Calculated properties

## WMoGeSi3 in Amm2
HSEsol results
density of electronic states g(E) within roughly 0.2 eV on either side of the Fermi level: 0.055 states/eV per atom

## Bi2O2Te in I4/mmm, +1.6% biaxial strain in the (110) plane, other dimensions held
PBEsol+D3 results
density of electronic states g(E) within roughly 0.2 eV on either side of the Fermi level: 0.078 states/eV per atom

## PdGe in R-3m, #166
DFT (PBEsol) results
density of electronic states g(E) within roughly 0.2 eV on either side of the Fermi level: 0.407 states/eV per atom
mean Fermi speed: 8.786 10⁵ m/s
ħω_p (directional average): 7.348 eV
basal-plane Drude plasma energy ħω_p: 7.531 eV
Drude plasma energy ħω_p along the c axis: 6.968 eV
directionally averaged resistivity–mean free path product: 8.701 10⁻¹⁶ Ω m²

## CuBe5 in F-43m, #216
HSE06 hybrid DFT results
density of electronic states g(E) within roughly 0.2 eV on either side of the Fermi level: 0.125 states/eV per atom
Hill shear modulus: 142.8 GPa
polycrystalline Young's modulus (Hill): 313.3 GPa
c11: 318.9 GPa
c12: 34.96 GPa
c44: 143.3 GPa

## BaCu3B2 in P6/mmm
r2SCAN+SOC results
density of electronic states g(E) within roughly 0.2 eV on either side of the Fermi level: 0.373 states/eV per atom

## CdPdRhSc in F-43m, #216
r2SCAN meta-GGA results
density of electronic states g(E) within roughly 0.2 eV on either side of the Fermi level: 0.523 states/eV per atom
mean Fermi speed: 4.068 10⁵ m/s

## BiAg3Se4 in P-43m, #215
MS2 results
density of electronic states g(E) within roughly 0.2 eV on either side of the Fermi level: 0.486 states/eV per atom

## V2Ni2PtPd in Pmm2, -0.5% biaxial strain in the (100) plane
r2SCAN meta-GGA results
density of electronic states g(E) within roughly 0.2 eV on either side of the Fermi level: 0.805 states/eV per atom
E_strain: 0.780 meV per atom
average in-plane normal stress (+ tensile, − compressive): -2.013 GPa

## GaPd5Y in P4/mmm, #123, keeping the YPd5Si lattice
HSE06 hybrid DFT results
density of electronic states g(E) within roughly 0.2 eV on either side of the Fermi level: 0.250 states/eV per atom

## TiHfSe2Te2 in P3m1, #156, (0001) biaxial strain, ε = -1%
DFT-LDA results
density of electronic states g(E) within roughly 0.2 eV on either side of the Fermi level: 0.376 states/eV per atom
E_strain: 1.784 meV per atom
average in-plane normal stress (+ tensile, − compressive): -1.107 GPa

## NiRuTaW in Pmmm, #47, keeping the WMoRuNi lattice
DFT-LDA results
density of electronic states g(E) within roughly 0.2 eV on either side of the Fermi level: 0.694 states/eV per atom
mean Fermi speed: 5.154 10⁵ m/s
highest spin moment of any atom: 0.000 μB

## IrCu2Ti in Pmm2, #25
MS2 results
density of electronic states g(E) within roughly 0.2 eV on either side of the Fermi level: 0.522 states/eV per atom
mean Fermi speed: 3.606 10⁵ m/s

## WZrTa2C2 in P3m1, #156, keeping the Ta2NbWC2 lattice
r2SCAN meta-GGA results
density of electronic states g(E) within roughly 0.2 eV on either side of the Fermi level: 0.203 states/eV per atom
ħω_p (directional average): 1.907 eV
basal-plane Drude plasma energy ħω_p: 2.068 eV
Drude plasma energy ħω_p along the c axis: 1.535 eV
directionally averaged resistivity–mean free path product: 51.06 10⁻¹⁶ Ω m²
resistivity–mean free path product in the basal plane: 44.42 10⁻¹⁶ Ω m²

## Cu3AsTe2Se2 in C2, #5
HSEsol+SOC results
density of electronic states g(E) within roughly 0.2 eV on either side of the Fermi level: 0.029 states/eV per atom

## AlRuZr4C2 in P-6m2, #187
HSE06 hybrid DFT results
density of electronic states g(E) within roughly 0.2 eV on either side of the Fermi level: 0.492 states/eV per atom

## Ni2Si in Fm-3m, #225
HSE06 hybrid DFT results
density of electronic states g(E) within roughly 0.2 eV on either side of the Fermi level: 0.490 states/eV per atom
mean Fermi speed: 6.716 10⁵ m/s